Simulation summary

crystal; case; method; remark; result
β-Si3N4 (0001) facet functionalized with NH2 at 6.0/nm² and NH at 6.0/nm²; "surface N atom (bonded to H and Si, and to Ru of the adsorbate; accepting an H bond from N; 0.1 Å above the adsorbate-free surface's top heavy atom) beside the adsorbed product of the step N-H* + RuCp2 → N-Ru(C5H5)* + CpH, areal coverage of 0.67 per square nanometer"; r²SCAN ΔSCF on r²SCAN+rVV10 geometries; "its lab check passed, but had no case like this; the product may have lower forms"; "core-level N 1s binding energy (from the vacuum level of the adsorbate-free surface, calibrated to one measured line) 400.64 eV; core-level N 1s binding-energy shift (relative to the substrate's own line) 0.22 eV; initial-state part of the N 1s shift (relative to the substrate's own line) 0.52 eV; final-state (screening) part of the N 1s shift (relative to the substrate's own line) -0.30 eV"
a-SiO2 functionalized with OH at 4.1 groups/nm²; "N atom (in C12H33HfN4; bonded to 2 C and Hf; one of 3 alike) of reacted Hf(NEtMe)4 (turned into C12H33HfN4 (with H from the slab, on O)), areal coverage of 0.69 per square nanometer"; PBEsol ΔSCF on r²SCAN+rVV10 geometries; "its lab check passed, but had no case like this; one small patch, and a learned potential made the glass; the surface is metastable, as it has a lower form; other products may be lower"; core-level N 1s binding energy (from the vacuum level of the adsorbate-free surface, calibrated to one measured line) 402.29 eV